Calculated properties

monoclinic HfO2 (P21/c), H on O's site, threefold O site, charge +1, no free-carrier scattering, 1e20 defects/cm³, averaged over directions by PBEsol (partly with r2SCAN force constants) + T-matrix and Boltzmann transport (remark: the same calculation in r2SCAN missed its lab check on dopants that give free carriers; the defect's scattering is probably a little low; the host's anharmonic force constants fit less well than usual) → lattice thermal conductivity at 300 K with defect scattering from force-constant changes only 12.1 W/m-K
cubic BN, As<sub>B</sub>, q = +2, n<sub>def</sub> = 1 × 10²⁰ cm⁻³, no scattering by free carriers by PBEsol (partly with r2SCAN force constants) + T-matrix and Boltzmann transport (remark: the same calculation in r2SCAN missed its lab check on dopants that give free carriers; the defect's scattering is probably a little low; from a small supercell, whose images affect the defect strongly) → lattice thermal conductivity at 300 K with defect scattering from force-constant changes only 658 W/m-K